{"formula": "Si", "case": "C–Au defect pair (C_{Si}–Au_{Si}), charge 0, spin 1/2, about Cs symmetry, nucleus: Au with 1 C at 2.23 Å and 3 Si at 2.47 to 2.52 Å, part of the defect, 2.52 Å from the atom with the most spin", "xc": "DD-PBE0 on HSE06 geometries", "net spin on the atom (in its Voronoi cell) [electrons]": 0.167}
{"formula": "4H-SiC", "sg": "P63mc", "case": "interstitial B, 4H polytype, charge +2, spin 1/2, about C3v symmetry, nucleus: C with 1 B at 1.67 Å and 4 Si at 1.94 to 2.02 Å, 1.67 Å from the atom with the most spin, mean of 3 alike", "xc": "r2SCAN on HSE06 geometries", "net spin on the atom (in its Voronoi cell) [electrons]": 0.043}
{"formula": "monoclinic HfO2", "sg": "P2_1/c", "case": "vacancy–F defect pair (V_{O}–F_{O}), charge -2, spin 1/2, on the O site with 4 Hf at a mean 2.20 Å and the O site with 3 Hf at a mean 2.08 Å, about C1 symmetry, nucleus: Hf with 7 O at 2.06 to 2.23 Å, 3.95 Å from the atom with the most spin", "xc": "HSE06", "net spin on the atom (in its Voronoi cell) [electrons]": 0.022, "net s spin on the atom (in its PAW sphere) [electrons]": 0.001, "net d spin on the atom (in its PAW sphere) [electrons]": 0.021}